We ran r2SCAN+rVV10 on Cs3GaP2 [P21/c] and found that its band center ε_3p − E_VBM of occupied P states is -1.32 eV.